## F_i in a supercell of m-HfO<sub>2</sub>(010) between TiN(001) electrode slabs with an added 7.5 O per nm², sheet concentration of 9.4×10¹³ cm⁻² in monoclinic-phase HfO<sub>2</sub>, located 10.8 Å from the electrode's outer atomic plane at interface 2
LAK results
remark: one site in one model
charge state at the electrode's Fermi level: -1 e
number of Bader electrons that the electrode gains from the defect: -0.34
Bader charge of the F atom: -0.82 e